[r²SCAN] FeZr₆Ge₂ (P6̄2m, no. 189): volume-normalized absorption cross section of a small nanosphere in water (400–700 nm) = 15 μm²/μm³, volume-normalized absorption cross section of a small nanosphere in water (700–1350 nm) = 5.2 μm²/μm³
[r²SCAN] GaCoFeMn (Pmmm, no. 47): volume-normalized absorption cross section of a small nanosphere in water (400–700 nm) = 15 μm²/μm³, volume-normalized absorption cross section of a small nanosphere in water (700–1350 nm) = 4.7 μm²/μm³
[r²SCAN] AlAg₄Y₅ (P4/mmm, no. 123) (remark: metallic, and in good metals electrons carry most of the heat): bulk modulus divided by modulus of rigidity = 2.21, longitudinal elastic wave velocity (v_l) = 4.25 km/s, S-wave velocity V_S = 2.26 km/s, average sound velocity = 2.52 km/s, T_Debye = 261 K, minimum lattice thermal conductivity = 0.59 W/mK
[HSE] NpPbTl₂Cl₈ (P2/m, no. 10): calculated min. direct gap = 2.37 eV
[r²SCAN] ZnMgBa₃ (Cmcm, no. 63): resistivity–mean free path product along the worst axis = 51.9 ×10⁻¹⁶ Ω m²
[r²SCAN] FeCuAl2 (P4/mmm): calculated band gap E_g = 0.00 eV
[r²SCAN] Zr5GaSi3 (P63/mcm): cell volume per atom = 18.5 Å³/atom
[r²SCAN+U] CrKRb₂OF₅ (Fmm2, no. 42): E_above_hull = 74 meV/atom, theoretical density = 3.66 g/cm^3